Computed values

orthorhombic ordered Pd$_2$In$_{0.5}$Al$_{0.5}$ (110) surface (Pmn2$_1$, no. 31); r2SCAN+rVV10; work function φ 4.46 eV
rhombohedral CsPt$_2$Al$_2$ (11$\bar{2}$3) surface (R$\bar{3}$m, no. 166); r2SCAN+rVV10; specific surface energy 0.39 J m-2
monoclinic LiV$_4$O$_{10}$ (C2/m, no. 12); r2SCAN; average volume per atom 12.7 Å^3/atom
tetragonal Y$_5$SnTe$_4$ (I4/m, no. 87); r2SCAN+rVV10; rigidity modulus 34 GPa; elastic modulus (E) 87 GPa
orthorhombic Li$_2$MgSiS$_4$ (Pnma, no. 62); HSE06; theoretical band-gap energy 4.46 eV
monoclinic ScTi$_4$N$_4$ (C2/m, no. 12); r2SCAN; average volume per atom 10.9 Å^3/atom
tetragonal RhBi$_2$ (I4/mmm, no. 139); r2SCAN+rVV10; density 11.96 g/cm3; energy relative to competing phases 101 meV/atom; cohesion energy 3.73 eV atom⁻¹; DOS at the Fermi level 0.52 per eV per atom [experiment: RhBi2 (β): density 11.6 g/cm³ (pycnometric)]
tetragonal W$_{23}$Sn$_3$Bi$_3$ (001) surface (P4mm, no. 99); r2SCAN+rVV10; specific surface energy 0.29 J m-2
monoclinic Bi$_3$Sb$_2$Te$_2$ (10$\bar{1}$) surface (C2/m, no. 12); r2SCAN+rVV10; specific surface energy 0.30 J m-2
AlB2-type MgB$_2$ (0001) surface (P6/mmm, no. 191); r2SCAN; r2SCAN E$_{ads}$(NH$_3$, molecular) -1.00 eV
trigonal LiTiTa$_2$N$_4$ (0001) surface (P$\bar{3}$m1, no. 164), slab: large; RPBE; E$_{ads}$(H) from RPBE -0.64 eV
trigonal PbTcO$_3$ (P31c, no. 159); HSE06; theoretical minimum direct energy gap 2.68 eV
monoclinic Na$_2$Y$_2$B$_2$TeO$_{10}$ (P2$_1$/c, no. 14); HSE06; theoretical minimum direct energy gap 5.07 eV
trigonal LiEr$_3$Ir$_2$ (P$\bar{3}$m1, no. 164); r2SCAN; γ (most stable face and termination) 0.93 J m-2; work function ϕ of the energetically favoured termination of the easiest-to-form crystal face 3.53 eV; top-view Ir coverage of the most stable facet 0.00 %
AgCuAl2Se4 (I-42m), (105) surface; r2SCAN; specific surface energy 0.44 J m-2
tetragonal CaNiSi (001) surface (P4/nmm, no. 129), slab: large; r2SCAN; energy of hydrogen adsorption with the regularized-restored SCAN (r²SCAN) functional -0.15 eV; energy of nitrogen adsorption with the regularized-restored SCAN (r²SCAN) functional -1.32 eV; E$_{ads}$(H) − E$_{ads}$(N) (r2SCAN) 1.17 eV